Calculated properties

K2AuO2 [#139]; DFT (r2SCAN); sizes of spin moments (with spin-orbit coupling, Au): 0.24 μB; sizes of spin moments (with spin-orbit coupling, O): 0.32 μB
Ta3CrAl2C [#227]; DFT (r2SCAN); sizes of spin moments (with spin-orbit coupling, Cr): 2.33 μB; net spin moment (with spin-orbit coupling): 1.92 μB per formula unit